Simulation summary

N4 Nb1 Zr3 (Cmmm) by PBE => theoretical Eg 0.00 eV